Simulation summary

| Formula | Space group | Method | Result |
|---|---|---|---|
| natrochalcite-type RbCu2H3Se2O10 | - | r²SCAN | E_f -0.97 eV/atom |
| Ca2Rh4InAs3 | P-4m2, #115 | r²SCAN | Bader volume averaged over Ca sites 13.4 Å^3; Bader volume averaged over Rh sites 20.3 Å^3; Bader volume averaged over In sites 17.7 Å^3; Bader volume averaged over As sites 19.4 Å^3 |